formula; case; theory; remark; minimum bond distance r_min(Hf–O) [Å]; largest bonded Hf–O distance [Å]; length of the Hf–F bond [Å]; Hf–N bond length to the adsorbate [Å]
amorphous HfO2 bearing 6.7 fluorine atoms per square nanometer; "surface Hf atom (bonded to 5 O and F, and to N of the adsorbate; 3.3 Å below the adsorbate-free surface's top heavy atom) beside intact adsorbed HfCp(NMe2)3, coverage = 0.84/nm2"; r²SCAN+rVV10; "one small patch, and a learned potential made the glass; the surface is metastable, as it has a lower form"; 2.01; 2.47; 2.08; 2.51